At the HSE06 hybrid DFT level, a Mg dopant on a B site complexed with H at an interstitial site in hexagonal BN (at the measured lattice, charge +1, spin 1/2, about C1 symmetry, nucleus: N with 3 B at 1.44 to 1.46 Å, 2.42 Å from the atom with the most spin) shows a principal ¹⁴N hyperfine value (smallest in size) of 4.38 MHz, a principal ¹⁴N hyperfine value (middle in size) of 4.63 MHz, a principal ¹⁴N hyperfine value (largest in size) of 12.8 MHz and a core-polarization part of the isotropic ¹⁴N hyperfine coupling of -2.58 MHz.